With r2SCAN, we obtain for GaAl2B2N5 [Cm, no. 8] a lattice parameter a of 14.96 Å, a b lattice parameter of 2.881 Å, a c of 4.176 Å, a density of 4.136 g/cm³, an average nearest-neighbor distance ⟨dNN⟩ of 1.688 Å and an angle β between the conventional lattice vectors a and c of 106.2 °.

With r2SCAN, we obtain for HT-lithium cobalt oxide (+3.6% strain applied along the [1-100] axis) a lattice parameter a of 2.880 Å, a c of 13.85 Å, a density of 5.014 g/cm³, an average nearest-neighbor distance ⟨dNN⟩ of 1.957 Å, a shortest Co–neighbor distance in the first coordination shell of 1.918 Å and a first-shell Co bond distance (max.) of 1.944 Å. In the lab, unstrained LiCoO2 (layered α-NaFeO2 type (HT), R-3m) shows a = 2.816, c = 14.05 Å (powder, hydrothermally synthesised, XRD). In the lab, unstrained LiCoO2 (α-NaFeO2 type, R-3m) shows a density of 5.1 g/cm³ (theoretical (X-ray) density).